Computed values

Compound; Symmetry; System; Functional; Remark; Result; observed
elpasolite Rb2NaCrF6; -; (110) face, 5.9 Å film; GGA-PBEsol; -; maximum local spin moment 2.446 μ_B; -
Ta3Mo5; I4mm; Ti substituting for Ta (next to 8 Mo and 6 Ta), 1 in 12; r²SCAN+SOC; -; density of electronic states g(E) within roughly 0.4 eV on either side of the Fermi level 0.554 states/eV per atom; -
tetragonal Hf2RuZn; #123; (110) face, 6.8 Å film; GGA-PBEsol; -; work function Φ 4.25 eV; -
Cd2HgSTe2; I-4m2; Sb substituting for S, 1 in 5; HSE; -; "theoretical maximum gap around the Fermi energy 0.256 eV; theoretical energy gap between occupied and unoccupied states 0.256 eV; total spin moment ms of the cell 1 μ_B; maximum local spin moment 0.356 μ_B"; -
monoclinic TaMo2S3Se3; #8; -; rVV10; -; ΔEf -0.83 eV/atom; -
tetragonal CaRhSi; #129; (100) face, 14.3 Å film; HISS; doubtful: it includes the strain energy of another functional's geometry; surface energy 1.19 J m-2; -
trigonal BaCaAsP; #156; -; BEEF-vdW; -; incompressibility 40 GPa; -
triclinic BaZnP2O7; #2; Sb(Zn), 1 in 4; r²SCAN; -; theoretical energy gap between occupied and unoccupied states 1.604 eV; -
trigonal CoCuSnBi; #156; -; HSE; -; density of electronic states g(E) within roughly 0.4 eV on either side of the Fermi level 0.440 states/eV per atom; -
tetragonal In2GaAlSb4; #115; V(Sb)× (next to 2 Ga and 2 In), 32-atom cell, from the pure elements; WC; doubtful: it includes the strain energy of another functional's geometry; defect formation energy 2.23 eV; -
rhombohedral MgZnGa4O8; #160; -; HISS; -; "theoretical maximum gap around the Fermi energy 5.079 eV; theoretical energy gap between occupied and unoccupied states 5.079 eV"; Zn0.5Mg0.5Ga2O4 (alloy, spinel, Fd-3m): optical gap = 4.75 eV (single crystal, 298 K, direct, from α² extrapolation, optical absorption)
Sc3BiS6; P21/m; (010) surface, 7.5 Å film; r²SCAN; -; surface energy 0.66 J m-2; -
tetragonal CaAuZn3; #107; (100) face, 6.1 Å film; HSE03; doubtful; density of electronic states g(E) within roughly 0.2 eV on either side of the Fermi level 0.383 states/eV per atom; -
monoclinic Ge7Si; #11; Sb(Si), 1 in 4; HSE; -; "theoretical maximum gap around the Fermi energy 0.216 eV; theoretical energy gap between occupied and unoccupied states 0.000 eV"; -
trigonal Mn2Rh3Ge; #164; (11-20) face, 8.5 Å film; WC; doubtful: it includes the strain energy of another functional's geometry; surface energy 2.14 J m-2; -
tetragonal La2O; #123; P(O), 1 in 8; r²SCAN; -; "unit cell dimension a 3.768 Å; c-axis lattice parameter 5.182 Å; ⟨dNN⟩ (dopant site, 6-fold coordination) 2.849 Å; relative variation of the volume per atom 6.233 %"; -